Simulation summary

Task: estimate the DFT-r2SCAN result for CdSr2Se2F2 in P-4m2, no. 115.
Answer: calculated density 5.147 g/cm^3, mean distance to the closest neighbouring atom 2.564 Å, a 4.085 Å, cell parameter along the c axis 9.347 Å and mean bond length between the Sr site and its 4 nearest neighbours 2.479 Å

Q: What does DFT-r2SCAN give for PdPt5 in Cmmm, no. 65?
A: The calculated density is 19.70 g/cm^3, the mean distance to the closest neighbouring atom is 2.768 Å, the a is 3.934 Å, the b is 11.80 Å, the cell parameter along the c axis is 3.930 Å and the mean bond length between the Pd site and its 12 nearest neighbours is 2.777 Å.

Q: What does DFT-HSE06 give for cubic CdSe in F-43m, no. 216 (-1.5% uniaxial deformation along [110])?
A: The calculated density is 5.509 g/cm^3, the mean distance to the closest neighbouring atom is 2.654 Å, the d_min(Cd–first shell) is 2.654 Å, the longest Cd bond length in the first coordination shell is 2.658 Å and the mean transverse strain ε_trans is 0.512 %.
In experiments on unstrained CdSe (zincblende, F-43m), the density is 5.655 g/cm³ (300 K).

Task: estimate the DFT-r2SCAN result for Sn2Ti in I4/mcm, no. 140.
Answer: calculated density 6.872 g/cm^3, mean distance to the closest neighbouring atom 2.889 Å, a 6.913 Å, cell parameter along the c axis 5.769 Å and mean bond length between the Ti site and its 10 nearest neighbours 2.890 Å